DFT results

## Cu2SiS3 [Cmc21], Mg on Cu's site
r2SCAN with HSE06 band edges results
number of unpaired electrons (q = +1): 0.00
number of unpaired electrons (q = 0): 1

## triclinic Ag10S11Si3 [P-1], strontium at the silver position, site 2i at 0.39 0.97 0.3, in the growth that favours it most
r2SCAN with HSE06 band edges results
remark: further charges may be stable
formation energy at the VBM for charge state +1: 0.09 eV
formation energy at the VBM for charge state 0: 2.08 eV

## MnWO4 [P2/c], (110) surface, ending in O over O
r2SCAN+U results
surface formation energy: 0.88 J m⁻²

## rhombohedral B2BaS4 [R-3c], (10-14) facet, terminated by S over Ba
r2SCAN+rVV10 results
energy of filled surface states above the top of the valence band: 0.47 eV
directionally averaged tensile surface stress: 0.2 N/m

## β-Ga2O3, oxygen diffusion via vacancies, charge state +2
RPA+ on HSE06's orbitals results
remark: not checked against measurements
migration energy for a nearest-neighbour jump of 2.61 Å: 1.66 eV

## cubic O3Sc2, native scandium interstitial
r2SCAN with HSE06 band edges results
(+3/+2) level relative to the valence band maximum: 3.80 eV
(+3/+2) level's depth below the conduction band minimum: 1.90 eV
(+2/+1) level relative to the valence band maximum: 4.61 eV
(+2/+1) level's depth below the conduction band minimum: 1.08 eV
(+1/0) level relative to the valence band maximum: 4.90 eV
(+1/0) level's depth below the conduction band minimum: 0.79 eV

## Ag2InAlSe4 [I-4], Si on Al's site
r2SCAN+rVV10 with HSE06 band edges results
(+1/0) level relative to the valence band maximum: 1.59 eV
(+1/0) level's depth below the conduction band minimum: 0.02 eV

## WxZr1−xS2 (x = 0.65) [R3m], random substitutional alloy
r2SCAN+rVV10 results
mean W–S NN distance: 2.42 Å
mean Zr–S NN distance: 2.55 Å